At the PBEsol level, Cs2MgI4 (I4/mmm) shows an electron effective mass of 0.43 m0.
According to r²SCAN, LuSc3In2N6 (P3m1) has an electron effective mass of 0.39 m0.
According to LDA, ZnSbO2I (P21/m) (remark: doubtful) has an electron effective mass of 1.14 m0.
At the PBEsol level, half-Heusler NbIrGe shows an electron effective mass of 0.22 m0.
At the rVV10 level, TeP2O6F2 (P-3) shows an electron effective mass of 1.11 m0.
At the r²SCAN+D4 level, MgZn4Te5 (I-4) shows an electron effective mass of 0.13 m0.
At the r²SCAN level, Cd7Se6Te (R3m) shows an electron effective mass of 0.09 m0.
At the HSE06+D3(BJ) level, LaSe2Cl2 (C2/m) (remark: doubtful) shows an electron effective mass of 0.43 m0.
According to r²SCAN, HfGe2SiO8 (I-4m2) has an electron effective mass of 0.40 m0.
According to PBEsol, NaHSe (R-3m) has an electron effective mass of 0.29 m0.
According to MVS, InAl2P2As (I-4m2) (remark: doubtful) has an electron effective mass of 0.33 m0.
At the r²SCAN level, MgZnCd2S2Se2 (Pm) shows an electron effective mass of 0.17 m0.
According to r²SCAN, Zn2Sn2S3Se (Cm) (remark: doubtful: it relaxed to a cell whose proportions differ from the given one's by over 8%) has an electron effective mass of 0.91 m0.
At the r²SCAN+rVV10 level, PdGeS2Se (C2/m) shows an electron effective mass of 0.40 m0.
According to AK13, TiPd2O6 (P-31m) has an electron effective mass of 0.70 m0.
According to TASK, Cs2KIrO6 (Fm-3m) has an electron effective mass of 1.75 m0.
According to r²SCAN+rVV10, InGa4P2As3 (R3m) has an electron effective mass of 0.07 m0.
According to PBEsol, LiAuH2 (R-3m) (remark: doubtful: the gap is so narrow that the bands may be inverted) has an electron effective mass of 0.07 m0.
According to HSEsol, Sc2InAl2N5 (I4mm) has an electron effective mass of 0.33 m0.
At the r²SCAN level, La2In2O2Se3S (Pmc21) shows an electron effective mass of 0.36 m0.
At the PBEsol level, MgCd3S2TeSe (Cm) shows an electron effective mass of 0.12 m0.
At the MS1 level, MgGa2Te3Se (P1) (remark: doubtful) shows an electron effective mass of 0.20 m0.
At the PBEsol level, HgMg5S4Te2 (R3) shows an electron effective mass of 0.23 m0.
According to WC, GaAl2P2Sb (I-4m2) has an electron effective mass of 0.36 m0.